DFT results

| formula | space group | method | result |
|---|---|---|---|
| AgMnCl3 | R-3 | r2SCAN+SOC | magnetic anisotropy constant -0.18 MJ/m³; magnetic anisotropy energy -0.13 meV per magnetic atom |
| Tl5Np2Cl12 | P1 | r2SCAN+U | net spin moment (with spin-orbit coupling) 6.75 μB per formula unit |